{"formula": "self-adatom on Ru(0001) precovered with 15.7 Si atoms nm⁻²", "case": "supercell area of 1.02 nm²", "xc": "rev-vdW-DF2", "remark": "this method missed its lab check on clean surfaces; the layer is metastable", "formation energy (against Ru(s)) [eV]": 0.43, "change in adsorption energy from the clean surface (positive if weaker) [eV]": -0.91}